Calculated properties

* monoclinic FeAlAs2O8 [C2]: r²SCAN+U volume per atom 15.6 Å3/atom